a-InGaZnO4 (low density, 5.53 g/cc), O atom (of a hydroxyl; neighbours Zn at 1.96 Å (which has 5 O), Zn at 2.11 Å (5 O), In at 2.26 Å (5 O); H at 0.974 Å; 0.97 Å from the defect) at interstitial H (charge +1; as a hydroxyl; nearest metals Zn at 2.3 Å, Zn at 2.4 Å, In at 2.5 Å, Ga at 2.7 Å and Ga at 3.4 Å), broadened by 1 eV, energy scale aligned to the experimental peak of ZnO by r2SCAN with half a core hole (remark: such values missed their lab check; a learned potential made the glass) -> O K-edge absorption threshold (taken at a cross-section of 0.25 Mb) 533.86 eV, O K-edge XAS centroid (528–548 eV) 540.07 eV, energy of the 1st of 2 peaks in the oxygen K-edge X-ray absorption spectrum 537.4 eV, energy of the 2nd of 2 maxima in the oxygen K-edge X-ray absorption spectrum 539.5 eV
amorphous In-Ga mixed oxide with a molar In-to-Ga ratio of 2:1, O atom (neighbours Ga at 1.86 Å (which has 3 O), In at 2.06 Å (5 O), In at 2.11 Å (5 O); 2.39 Å from the defect) at an O vacancy (charge 0; the missing O was bonded to 2 In and 1 Ga; nearest metals Ga at 1.6 Å, In at 1.9 Å, In at 2.6 Å, Ga at 3.1 Å and In at 3.6 Å), broadened by 1 eV, energy scale aligned to the experimental peak of ZnO by r2SCAN with a full core hole (remark: such values missed their lab check; a learned potential made the glass) -> O K-edge absorption threshold (taken at a cross-section of 0.25 Mb) 531.35 eV, O K-edge XAS centroid (528–548 eV) 538.54 eV, energy of the 1st of 3 peaks in the oxygen K-edge X-ray absorption spectrum 532.6 eV, energy of the 2nd of 3 maxima in the oxygen K-edge X-ray absorption spectrum 538.1 eV, O K-edge absorption peak energy (3rd of 3 peaks) 543.5 eV